| Compound | Space group | Case | Functional | Remark | Result |
|---|---|---|---|---|---|
| V3PdZn8 | P4/mmm, #123 | - | MACE-MPA-0 (machine-learned potential) | not the ground state | mean atomic volume 14.3 Å³ per atom |
| Ga5N2As3 | C2, #5 | (100) biaxial strain, ε = -3% | PET-OMat-S (machine-learned potential) | - | mean atomic volume 17.3 Å³ per atom |
| ZnAl2P2I2 | R3m, #160 | - | rev-vdW-DF2 | - | density of states within about 0.4 eV of the Fermi energy 0.339 states/eV per atom |
| Ge2Sc2SeTe4 | Cm | - | MACE-MPA-0 (machine-learned potential) | - | ΔHf -0.74 eV atom⁻¹ |